ordered Ge₀.₄₃₇₅Si₀.₅₆₂₅ (P1); r2SCAN shifted to the HSE06 gap; n(589 nm) at 37° from the b axis: 4.12; principal index of refraction at λ = 589 nm with vibration direction 37° from c: 4.13; refractive index for 589 nm light polarised at an angle of 48° to the a-axis: 4.14